Relaxed structures from a DFT study of interstitial O near the interface of SiO2 on the polar faces of Al0.25Ga0.75N

They can include metastable forms and reference structures, such as a clean host or a free molecule. Learned potentials proposed many of the starting structures, and made any amorphous part.

A periodic cell (Al20Ga59H6N75O74Si33, charge +1, net moment 1 μB), relaxed in HSE06:
267
Lattice="11.4786 0 0 -0.4415 11.4701 0 0.8757 -0.6175 24.9292" pbc="T T T"
N 8.51 7.171 0.514
N 2.307 8.833 0.489
N 5.435 8.008 0.615
N 9.421 4.157 0.693
N 6.256 4.895 0.747
N 3.318 5.739 0.722
N 0.167 6.444 0.714
N 7.238 1.916 0.848
N 7.81 10.351 0.837
N 4.608 11.04 0.791
N 1.906 0.425 0.874
N 10.393 1.138 0.934
N 1.058 3.402 0.861
N 10.768 9.563 0.867
N 4.144 2.673 0.955
Ga 8.047 5.402 1.272
Ga 1.91 7.018 1.292
Ga 10.307 7.711 1.259
Ga 7.237 8.527 1.302
Ga 4.034 9.158 1.342
Al 1.061 10.068 1.3
Ga 6.88 0.12 1.377
Ga 9.035 2.402 1.41
Ga 2.809 3.995 1.428
Ga 11.168 4.701 1.355
Al 5.049 6.195 1.354
Ga 3.641 0.92 1.485
Al 0.602 1.668 1.469
Ga 5.919 3.179 1.504
Al 9.517 10.865 1.456
N 10.284 7.726 3.229
N 1.113 9.994 3.219
N 6.777 0.095 3.303
N 0.639 1.649 3.33
N 8.979 2.408 3.35
N 11.18 4.694 3.295
N 8.047 5.454 3.251
N 5.023 6.238 3.261
N 1.977 7.019 3.27
N 7.166 8.496 3.251
N 4.113 9.214 3.281
N 9.451 10.802 3.321
N 3.725 0.867 3.376
N 5.916 3.212 3.412
N 2.825 4.008 3.36
Ga 1.93 0.327 3.937
Ga 10.331 1.133 3.946
Ga 9.402 4.213 3.941
Al 6.331 4.986 3.927
Al 3.276 5.762 3.918
Ga 0.168 6.482 3.9
Ga 8.522 7.228 3.907
Al 5.449 7.983 3.904
Al 2.373 8.758 3.928
Ga 10.787 9.505 3.884
Ga 7.671 10.278 3.936
Ga 7.219 1.886 3.988
Ga 4.137 2.689 3.994
Ga 1.043 3.445 3.961
Ga 4.59 11.022 3.965
N 6.33 4.981 5.819
N 3.243 5.766 5.817
N 5.426 8.031 5.799
N 2.405 8.747 5.837
N 10.78 9.52 5.825
N 1.938 0.346 5.86
N 10.325 1.121 5.874
N 7.195 1.846 5.913
N 4.121 2.662 5.914
N 1.003 3.452 5.886
N 9.446 4.22 5.881
N 0.191 6.458 5.864
N 8.528 7.256 5.854
N 7.628 10.318 5.883
N 4.606 11.013 5.907
Al 1.933 6.986 6.443
Al 6.774 0.095 6.51
Ga 3.703 0.85 6.507
Ga 0.617 1.635 6.501
Ga 8.987 2.405 6.476
Ga 5.907 3.199 6.513
Ga 2.783 3.973 6.48
Al 11.188 4.703 6.471
Ga 8.085 5.472 6.53
Ga 5.018 6.251 6.524
Ga 10.308 7.751 6.48
Ga 7.185 8.515 6.522
Al 4.149 9.256 6.478
Ga 1.055 10.036 6.492
Ga 9.438 10.789 6.469
N 11.186 4.673 8.35
N 1.933 6.967 8.338
N 6.765 0.115 8.398
N 0.651 1.585 8.434
N 8.98 2.391 8.388
N 2.811 3.929 8.406
N 10.28 7.779 8.421
N 4.182 9.239 8.382
N 1.069 10.1 8.444
N 9.442 10.773 8.399
N 3.675 0.892 8.451
N 5.87 3.236 8.457
N 8.038 5.452 8.478
N 5.064 6.253 8.508
N 7.139 8.49 8.477
Ga 2.384 8.765 8.936
Ga 10.311 1.108 8.993
Ga 7.212 1.917 9.043
Al 4.118 2.686 8.957
Ga 9.418 4.172 9.033
Ga 0.121 6.469 8.957
Ga 7.663 10.29 9.025
Ga 4.564 11.049 9.048
Al 1.958 0.377 9.073
Ga 1.033 3.398 9.058
Ga 3.279 5.693 9.051
Ga 8.518 7.247 9.124
Ga 10.78 9.544 9.104
Al 6.324 4.96 9.154
Al 5.427 8.015 9.169
N 4.085 2.735 10.788
N 10.297 1.122 10.89
N 9.431 4.112 10.94
N 0.156 6.493 10.878
N 2.359 8.693 10.865
N 7.696 10.3 10.938
N 1.993 0.396 11.018
N 7.252 1.922 10.987
N 0.988 3.315 10.998
N 3.202 5.731 11.026
N 4.53 11.031 11.03
N 6.312 4.941 11.11
N 8.534 7.251 11.061
N 10.829 9.587 11.097
Al 1.875 6.96 11.194
N 5.343 8.087 11.153
Ga 6.794 0.12 11.538
Ga 3.803 1.012 11.52
Ga 11.194 4.678 11.539
Al 0.545 1.542 11.575
Al 9.021 2.376 11.566
Ga 5.817 3.09 11.588
Ga 1.18 10.058 11.6
Ga 9.434 10.839 11.567
Ga 2.746 3.899 11.661
Ga 8.158 5.414 11.676
Ga 7.217 8.55 11.703
Al 3.941 9.341 11.664
Ga 4.97 6.226 11.813
Ga 10.332 7.745 11.756
O 5.055 1.994 13.038
O 2.65 9.74 13.114
O 11.7 0.934 13.182
H 2.8 3.793 13.183
O 6.928 -0.054 13.307
O 9.313 2.137 13.253
O 11.367 5.149 13.274
H 10.538 7.854 13.275
O 8.679 5.255 13.391
O 7.506 8.929 13.471
O 4.958 6.071 13.638
O 9.065 11.044 13.747
Si 10.288 1.081 13.965
Si 7.478 10.419 14.059
Si 10.065 5.237 14.204
Si 5.178 2.284 14.649
O 3.242 7.707 14.656
Si 2.979 9.287 14.691
O 6.35 3.424 14.787
O 4.368 10.057 14.901
Si 4.112 6.367 14.975
O 3.703 2.72 15.146
O 10.14 4.001 15.236
O 2.974 5.233 15.236
O 10.07 6.547 15.192
O 10.62 1.458 15.497
O 5.583 1.028 15.563
O 6.884 10.484 15.578
O 1.133 3.239 15.695
Si 2.664 3.756 15.82
O 1.87 9.574 15.832
O 7.724 5.586 15.909
Si 5.336 10.929 15.854
Si 11.049 2.951 16.02
Si 7.093 4.074 16.082
O 5.014 6.577 16.347
Si 8.919 6.66 16.3
O 8.613 8.258 16.532
O 10.902 9.64 16.642
O 8.109 3.01 16.749
O 5.902 4.27 17.167
Si 0.948 9.41 17.166
Si 9.459 9.382 17.345
O 4.803 10.596 17.338
O 2.953 3.801 17.387
O 10.597 3.047 17.586
O 8.617 10.744 17.621
Si 5.557 5.764 17.677
O 9.43 6.176 17.76
O 1.073 7.962 17.928
Si 9.043 2.962 18.081
O 1.378 10.562 18.246
O 6.885 6.274 18.513
Si 3.09 4.623 18.743
O 4.352 5.641 18.738
O 9.857 8.912 18.85
Si 5.322 -0.437 18.889
Si 8.441 0.033 18.928
O 8.846 1.581 18.881
Si 8.394 5.767 18.933
O 1.784 5.552 18.967
O 6.869 -0.098 19.103
O 4.459 0.915 19.146
O 8.553 4.157 19.077
Si 1.356 7.075 19.277
Si 1.631 -0.365 19.771
O 3.323 3.445 19.81
O 4.403 9.742 19.782
O 2.067 1.173 20
O 2.585 7.791 20.047
Si 3.538 1.877 20.091
Si 9.908 9.84 20.179
O 11.134 10.881 20.201
O 8.877 6.478 20.301
O 11.548 6.922 20.273
O 8.586 10.757 20.26
Si 3.225 9.111 20.705
O 2.082 10.244 20.809
Si 10.155 7.129 21.05
O 9.97 8.72 21.327
O 4.284 1.964 21.524
O 5.868 -0.071 21.759
O 3.657 8.729 22.24
Si 5.266 1.207 22.531
O 10.113 6.469 22.567
Ga 6.341 10.237 22.688
O 6.295 8.476 22.754
O 5.395 4.264 23.229
O 6.441 1.966 23.347
O 11.506 4.285 23.299
O 1.617 7.313 23.263
O 10.246 1.911 23.4
O 8.814 4.097 23.395
O 2.787 4.719 23.357
O 7.431 6.216 23.432
O 1.609 0.881 23.529
O 7.831 10.838 23.463
O 4.682 6.672 23.55
O 8.744 8.303 23.632
Si 2.746 8.391 23.564
O 10.402 10.335 23.649
O 4.202 0.586 23.657
Ga 7.044 3.74 23.716
Ga 1.22 5.578 23.684
Si 8.985 6.711 23.7
Si 6.192 7.253 23.74
O 2.019 9.852 23.731
Si 10.242 3.459 23.805
Si 4.23 5.119 23.848
Ga 11.339 0.591 23.882
Si 2.78 -0.064 24.032
Si 8.937 9.833 24.008
O 5.208 10.23 24.442
H 8.067 1.279 24.753
H 1.956 2.765 24.766
H 11.601 9.044 24.777
H 5.104 2.032 24.869

A periodic cell (Al20Ga59H6N75O74Si33), relaxed in HSE06:
267
Lattice="11.4786 0 0 -0.4415 11.4701 0 0.8757 -0.6175 24.9292" pbc="T T T"
N 8.513 7.166 0.522
N 2.289 8.815 0.523
N 5.444 7.996 0.607
N 9.415 4.151 0.701
N 3.311 5.747 0.732
N 0.163 6.445 0.727
N 6.254 4.899 0.756
N 1.902 0.429 0.89
N 10.387 1.136 0.942
N 7.223 1.907 0.856
N 1.048 3.404 0.868
N 10.76 9.569 0.868
N 7.795 10.347 0.854
N 4.558 11.041 0.855
N 4.13 2.704 0.964
Ga 6.812 0.093 1.346
Ga 8.043 5.401 1.272
Al 5.046 6.208 1.349
Ga 1.911 7.03 1.304
Ga 10.303 7.715 1.258
Ga 7.224 8.526 1.298
Ga 4.065 9.216 1.294
Al 1.062 10.071 1.301
Ga 3.698 0.896 1.427
Ga 9.017 2.389 1.407
Ga 2.802 4.001 1.432
Ga 11.16 4.7 1.356
Al 0.604 1.663 1.469
Ga 5.908 3.178 1.501
Al 9.499 10.863 1.453
N 10.277 7.726 3.234
N 1.104 9.993 3.227
N 6.765 0.095 3.302
N 0.628 1.652 3.335
N 11.17 4.694 3.301
N 8.041 5.453 3.256
N 5.016 6.235 3.265
N 1.966 7.013 3.286
N 7.157 8.491 3.255
N 4.103 9.199 3.293
N 9.443 10.801 3.324
N 3.718 0.872 3.363
N 8.969 2.406 3.352
N 5.909 3.212 3.416
N 2.814 4.011 3.37
Ga 1.937 0.332 3.915
Ga 10.323 1.132 3.937
Ga 9.392 4.21 3.935
Al 6.322 4.984 3.92
Al 3.27 5.762 3.916
Ga 0.161 6.482 3.897
Ga 8.513 7.23 3.9
Al 5.433 7.986 3.897
Al 2.374 8.757 3.919
Ga 10.782 9.507 3.878
Ga 7.655 10.281 3.919
Ga 4.572 11.013 3.939
Ga 7.205 1.877 3.974
Ga 4.125 2.678 3.978
Ga 1.035 3.446 3.956
N 6.323 4.98 5.82
N 3.237 5.765 5.822
N 5.421 8.027 5.803
N 2.395 8.744 5.841
N 10.771 9.519 5.825
N 1.931 0.346 5.853
N 10.316 1.12 5.873
N 7.187 1.845 5.911
N 4.114 2.662 5.911
N 0.995 3.452 5.888
N 9.439 4.218 5.881
N 0.182 6.456 5.869
N 8.521 7.254 5.855
N 7.619 10.316 5.879
N 4.596 11.012 5.903
Al 1.925 6.985 6.437
Al 6.763 0.093 6.494
Ga 3.697 0.848 6.491
Ga 0.611 1.632 6.486
Ga 8.977 2.403 6.464
Ga 5.898 3.196 6.499
Ga 2.778 3.97 6.469
Al 11.18 4.701 6.464
Ga 8.077 5.471 6.521
Ga 5.013 6.251 6.516
Ga 10.3 7.75 6.47
Ga 7.177 8.514 6.51
Al 4.141 9.256 6.462
Ga 1.048 10.037 6.475
Ga 9.427 10.788 6.456
N 11.178 4.671 8.347
N 1.927 6.964 8.34
N 6.758 0.113 8.39
N 3.668 0.89 8.446
N 0.643 1.585 8.427
N 8.973 2.39 8.383
N 2.805 3.927 8.403
N 10.272 7.777 8.417
N 4.176 9.236 8.376
N 1.061 10.099 8.437
N 9.434 10.773 8.393
N 5.864 3.235 8.452
N 8.031 5.451 8.475
N 5.059 6.251 8.508
N 7.132 8.489 8.473
Al 4.113 2.683 8.946
Ga 0.112 6.467 8.945
Ga 2.379 8.767 8.922
Ga 10.303 1.107 8.979
Ga 7.204 1.915 9.03
Ga 1.027 3.397 9.046
Ga 9.41 4.171 9.024
Ga 3.275 5.689 9.041
Ga 7.655 10.289 9.012
Ga 4.558 11.046 9.032
Al 1.95 0.375 9.054
Al 6.318 4.958 9.146
Ga 8.51 7.246 9.114
Ga 10.772 9.543 9.086
Al 5.421 8.014 9.16
N 4.081 2.732 10.782
N 10.292 1.122 10.881
N 9.426 4.111 10.935
N 0.149 6.493 10.869
N 2.354 8.693 10.857
N 7.688 10.299 10.93
N 1.983 0.392 11.004
N 7.248 1.921 10.978
N 0.984 3.314 10.991
N 3.198 5.729 11.023
N 4.525 11.028 11.022
N 6.308 4.939 11.107
N 8.528 7.25 11.055
N 10.821 9.585 11.085
Al 1.87 6.959 11.173
N 5.338 8.086 11.15
Ga 6.787 0.12 11.529
Ga 3.791 1.004 11.488
Ga 11.19 4.678 11.528
Ga 9.427 10.838 11.547
Al 0.539 1.542 11.561
Al 9.016 2.374 11.555
Ga 5.814 3.088 11.583
Ga 1.171 10.054 11.577
Ga 2.741 3.897 11.654
Ga 8.155 5.414 11.67
Ga 10.327 7.743 11.745
Ga 7.212 8.55 11.695
Al 3.935 9.339 11.659
Ga 4.966 6.225 11.807
O 5.072 2.014 13.041
O 2.664 9.73 13.114
O 11.699 0.94 13.172
O 9.31 2.139 13.245
H 2.794 3.787 13.177
O 6.927 -0.053 13.298
O 11.37 5.154 13.263
H 10.534 7.854 13.264
O 8.685 5.265 13.386
O 7.505 8.933 13.464
O 4.967 6.073 13.635
O 9.065 11.049 13.745
Si 10.287 1.085 13.956
Si 7.479 10.423 14.052
Si 10.072 5.245 14.196
Si 5.196 2.297 14.65
O 3.273 7.718 14.673
Si 2.992 9.295 14.696
O 6.367 3.439 14.791
O 4.366 10.087 14.913
Si 4.131 6.37 14.978
O 3.721 2.732 15.152
O 10.153 4.006 15.225
O 2.984 5.242 15.235
O 10.083 6.552 15.188
O 10.628 1.466 15.486
O 5.607 1.045 15.568
O 6.891 10.49 15.572
O 1.147 3.244 15.687
Si 2.677 3.765 15.821
O 1.876 9.57 15.834
O 7.742 5.592 15.911
Si 5.348 10.945 15.865
Si 11.062 2.957 16.01
Si 7.112 4.081 16.087
O 5.036 6.569 16.348
Si 8.938 6.666 16.302
O 8.632 8.263 16.534
O 8.131 3.014 16.745
O 10.918 9.645 16.656
O 5.925 4.269 17.176
Si 0.965 9.413 17.18
O 2.96 3.816 17.388
Si 9.472 9.388 17.357
O 4.832 10.607 17.35
O 10.617 3.056 17.576
O 8.623 10.746 17.624
Si 5.577 5.764 17.684
O 9.452 6.18 17.759
O 1.091 7.967 17.945
Si 9.064 2.966 18.078
O 1.405 10.569 18.247
O 6.907 6.277 18.511
O 4.371 5.642 18.741
Si 3.106 4.625 18.753
Si 5.347 -0.434 18.91
Si 8.462 0.039 18.941
O 8.874 1.586 18.873
Si 8.417 5.774 18.937
O 9.867 8.914 18.859
O 1.805 5.559 18.98
O 6.89 -0.079 19.116
O 8.574 4.162 19.071
O 4.476 0.915 19.152
Si 1.376 7.082 19.299
Si 1.66 -0.364 19.779
O 3.344 3.443 19.809
O 4.422 9.738 19.782
O 2.088 1.177 20.005
Si 3.563 1.876 20.109
O 2.607 7.796 20.063
Si 9.929 9.843 20.192
O 11.164 10.874 20.2
O 8.902 6.481 20.301
O 11.565 6.921 20.286
O 8.624 10.778 20.262
Si 3.255 9.114 20.728
O 2.111 10.249 20.813
Si 10.17 7.131 21.068
O 9.994 8.722 21.334
O 4.31 1.965 21.532
O 5.859 -0.1 21.813
O 3.684 8.738 22.257
Si 5.275 1.194 22.558
O 10.115 6.469 22.577
O 6.361 8.398 22.634
Ga 6.161 10.156 22.872
O 5.398 4.293 23.234
O 11.509 4.297 23.316
O 1.653 7.315 23.266
O 10.262 1.918 23.395
O 6.444 1.986 23.354
O 8.819 4.094 23.397
O 2.79 4.718 23.364
O 7.436 6.195 23.447
O 1.604 0.856 23.532
O 7.726 10.806 23.524
O 4.668 6.694 23.566
O 8.749 8.299 23.646
Si 2.786 8.389 23.602
O 10.338 10.356 23.636
O 4.193 0.625 23.69
Ga 7.043 3.754 23.725
Ga 1.23 5.589 23.701
Si 8.981 6.709 23.711
Si 6.197 7.262 23.718
O 2.039 9.846 23.743
Si 10.247 3.461 23.813
Ga 11.334 0.585 23.891
Si 4.228 5.135 23.86
Si 8.879 9.84 24.018
Si 2.791 -0.068 24.053
O 5.133 9.947 24.453
H 8.042 1.272 24.762
H 1.951 2.766 24.773
H 11.595 9.046 24.778
H 5.088 2.072 24.879

A periodic cell (Al20Ga59H6N75O74Si33, charge -1, net moment 1 μB), relaxed in HSE06:
267
Lattice="11.4786 0 0 -0.4415 11.4701 0 0.8757 -0.6175 24.9292" pbc="T T T"
N 2.322 8.83 0.45
N 8.474 7.206 0.475
N 9.401 4.179 0.697
N 3.304 5.719 0.724
N 0.172 6.455 0.722
N 4.623 11.13 0.665
N 6.239 4.88 0.758
N 1.884 0.408 0.879
N 10.372 1.146 0.945
N 7.232 1.909 0.899
N 1.034 3.396 0.87
N 10.768 9.574 0.851
N 7.787 10.339 0.858
N 4.129 2.702 0.985
Ga 4.168 9.279 1.126
Ga 10.291 7.72 1.232
Ga 8.016 5.432 1.259
Ga 1.947 7.042 1.287
N 5.457 7.929 1.336
Al 1.078 10.053 1.299
Ga 6.8 0.094 1.411
Ga 3.738 0.86 1.378
Ga 9.015 2.412 1.425
Ga 11.157 4.709 1.356
Al 5.028 6.167 1.423
Ga 7.229 8.529 1.371
Al 9.49 10.863 1.449
Al 0.597 1.654 1.47
Ga 5.909 3.17 1.53
Ga 2.788 3.986 1.451
N 10.291 7.719 3.216
N 1.091 9.989 3.216
N 6.784 0.092 3.348
N 3.717 0.879 3.333
N 0.628 1.647 3.334
N 11.17 4.697 3.3
N 8.033 5.458 3.253
N 4.982 6.116 3.341
N 1.983 7.017 3.272
N 7.262 8.521 3.332
N 4.051 9.301 3.259
N 9.456 10.812 3.322
N 8.979 2.415 3.368
N 5.916 3.193 3.439
N 2.793 3.997 3.383
Al 5.42 7.992 3.555
Ga 1.947 0.328 3.892
Ga 10.329 1.132 3.937
Ga 9.389 4.223 3.932
Al 3.261 5.742 3.942
Ga 0.178 6.49 3.879
Ga 8.533 7.226 3.921
Al 2.391 8.775 3.896
Ga 10.78 9.504 3.864
Ga 4.565 11.021 3.938
Ga 7.216 1.873 3.99
Ga 4.12 2.671 3.969
Ga 1.026 3.438 3.956
Al 6.32 4.966 3.95
Ga 7.68 10.285 3.957
N 5.418 8.027 5.712
N 1.935 0.343 5.84
N 6.339 4.966 5.843
N 3.22 5.755 5.842
N 2.391 8.738 5.831
N 10.772 9.515 5.819
N 10.321 1.116 5.876
N 7.196 1.846 5.927
N 4.114 2.657 5.91
N 0.994 3.445 5.89
N 9.446 4.216 5.883
N 0.187 6.454 5.861
N 8.536 7.239 5.873
N 7.631 10.324 5.909
N 4.601 11.024 5.911
Al 1.925 6.986 6.431
Al 4.162 9.241 6.402
Al 6.767 0.092 6.493
Ga 3.701 0.843 6.482
Ga 0.616 1.626 6.475
Ga 8.985 2.402 6.461
Ga 5.899 3.192 6.5
Ga 2.779 3.963 6.465
Al 11.185 4.7 6.455
Ga 8.085 5.465 6.526
Ga 5.021 6.279 6.452
Ga 10.305 7.746 6.463
Ga 7.149 8.5 6.451
Ga 1.056 10.031 6.453
Ga 9.435 10.784 6.457
N 11.184 4.667 8.344
N 1.928 6.961 8.342
N 4.185 9.229 8.346
N 6.763 0.112 8.392
N 3.67 0.885 8.445
N 0.648 1.581 8.422
N 8.98 2.387 8.384
N 2.809 3.918 8.402
N 10.279 7.772 8.413
N 7.135 8.48 8.448
N 1.065 10.095 8.423
N 9.444 10.77 8.396
N 5.866 3.227 8.457
N 8.04 5.442 8.481
N 5.066 6.248 8.484
Al 4.117 2.677 8.939
Ga 0.114 6.462 8.935
Ga 2.392 8.768 8.892
Al 1.951 0.369 9.035
Ga 10.31 1.104 8.97
Ga 7.209 1.911 9.022
Ga 1.033 3.393 9.036
Ga 9.417 4.166 9.02
Ga 3.29 5.685 9.013
Ga 7.657 10.275 8.983
Ga 4.562 11.033 9.004
Al 6.319 4.957 9.128
Ga 8.509 7.244 9.091
Al 5.426 8.006 9.126
Ga 10.78 9.535 9.068
N 4.085 2.722 10.78
N 2.363 8.693 10.835
N 10.299 1.118 10.876
N 9.436 4.105 10.933
N 0.155 6.486 10.862
N 7.692 10.29 10.909
N 1.981 0.383 10.991
N 7.255 1.914 10.973
N 0.992 3.309 10.984
N 3.208 5.722 11.005
N 8.534 7.242 11.038
N 4.529 11.018 11.006
N 6.314 4.932 11.097
Al 1.881 6.954 11.129
N 5.344 8.078 11.134
N 10.825 9.575 11.071
Ga 6.791 0.111 11.504
Ga 3.789 0.986 11.451
Al 0.546 1.54 11.55
Al 9.021 2.369 11.547
Ga 11.2 4.674 11.519
Ga 1.172 10.042 11.542
Ga 9.431 10.829 11.513
Ga 5.821 3.081 11.573
Ga 2.749 3.895 11.643
Al 3.943 9.329 11.642
Ga 8.161 5.409 11.654
Ga 10.33 7.735 11.728
Ga 7.217 8.541 11.668
Ga 4.972 6.219 11.787
O 5.093 2.013 13.039
O 2.689 9.707 13.106
O 11.713 0.957 13.169
O 9.311 2.136 13.24
H 2.804 3.793 13.168
H 10.534 7.848 13.248
O 6.935 -0.076 13.276
O 11.38 5.142 13.258
O 8.693 5.263 13.375
O 7.532 8.918 13.437
O 4.97 6.064 13.621
O 9.082 11.045 13.725
Si 10.296 1.083 13.941
Si 7.503 10.41 14.018
Si 10.079 5.24 14.184
Si 5.215 2.284 14.643
O 3.276 7.698 14.682
Si 3.003 9.275 14.687
O 6.383 3.428 14.791
O 4.377 10.064 14.922
Si 4.143 6.355 14.968
O 3.741 2.711 15.161
O 10.164 4.006 15.221
O 3.005 5.221 15.241
O 10.091 6.549 15.175
O 10.629 1.46 15.476
O 6.926 10.473 15.54
O 5.629 1.024 15.554
O 1.159 3.228 15.677
Si 2.691 3.743 15.821
O 1.874 9.546 15.818
Si 5.386 10.925 15.84
O 7.755 5.585 15.901
Si 11.072 2.95 15.998
Si 7.126 4.074 16.083
O 5.055 6.559 16.333
Si 8.948 6.662 16.292
O 8.638 8.258 16.529
O 8.146 3.011 16.744
O 10.914 9.654 16.654
O 5.935 4.258 17.169
Si 0.962 9.385 17.165
O 4.927 10.574 17.339
O 2.954 3.791 17.393
Si 9.466 9.39 17.357
O 10.632 3.049 17.567
O 8.598 10.736 17.634
Si 5.59 5.756 17.672
O 9.469 6.173 17.744
O 1.06 7.929 17.919
Si 9.08 2.965 18.076
O 1.435 10.526 18.236
O 6.924 6.269 18.482
O 4.378 5.632 18.721
Si 3.122 4.608 18.752
Si 5.381 -0.447 18.887
O 8.888 1.586 18.869
Si 8.431 5.776 18.924
O 9.873 8.918 18.852
Si 8.472 0.04 18.964
O 1.818 5.537 18.989
O 4.49 0.9 19.066
O 8.595 4.164 19.066
O 6.901 -0.058 19.188
Si 1.367 7.062 19.286
Si 1.691 -0.382 19.76
O 3.393 3.424 19.805
O 4.439 9.747 19.769
O 2.121 1.162 19.96
O 2.603 7.812 20
Si 3.602 1.845 20.058
Si 9.958 9.847 20.186
O 11.193 10.876 20.171
O 8.908 6.499 20.278
O 11.568 6.888 20.288
O 8.665 10.792 20.269
Si 3.275 9.103 20.701
O 2.139 10.245 20.808
Si 10.172 7.13 21.073
O 10.054 8.727 21.32
O 6.126 7.341 21.356
O 4.389 1.859 21.459
O 5.77 -0.301 22.159
O 3.703 8.64 22.205
Si 5.249 1.146 22.605
O 10.03 6.496 22.579
Si 6.001 7.239 22.997
O 5.37 4.22 23.22
O 1.626 7.291 23.229
O 11.451 4.336 23.285
O 6.436 1.939 23.367
O 10.23 1.949 23.391
O 8.764 4.112 23.398
O 2.749 4.621 23.398
O 7.317 6.307 23.383
O 1.544 0.829 23.511
O 4.573 6.596 23.47
O 8.642 8.375 23.521
O 8.185 -0.556 23.569
Si 2.779 8.345 23.563
Ga 6 10.413 23.647
O 10.315 10.358 23.641
O 4.11 0.709 23.739
Ga 1.221 5.567 23.706
Si 8.874 6.796 23.689
O 2.11 9.849 23.657
Si 10.204 3.493 23.811
Ga 7.011 3.71 23.76
O 5.948 8.618 23.774
Ga 11.276 0.599 23.902
Si 4.199 5.056 23.864
Si 8.842 9.872 24.027
Si 2.736 -0.068 24.051
H 8.064 1.249 24.806
H 1.95 2.774 24.777
H 11.589 9.057 24.762
H 5.084 2.098 24.902
